DFT results

formula & space group & case & functional & remark & defect formation energy [eV] \\
\hline
Hf4ZrSSe9 & P3m1 & neutral Zr-on-Hf antisite (site 3 of 4), 45-atom cell, from the pure elements & SCAN+rVV10 & doubtful: it includes the strain energy of another functional's geometry & -0.16 \\
SrCo2Zn3 & P6/mmm & neutral Co vacancy, 36-atom cell, from the pure elements & r²SCAN & - & -0.46 \\
hexagonal WMo3S4Se4 & #187 & point defect V(Mo) (q = 0) (next to 3 S and 3 Se), pure-element reservoirs, 36-atom supercell & r²SCAN+D3(BJ) & - & 6.04 \\
rhombohedral Y8GaGe3Te4 & #166 & point defect Ga(Ge) (q = 0), pure-element reservoirs, 32-atom supercell & PET-OMat-S (machine-learned potential) & - & 1.12 \\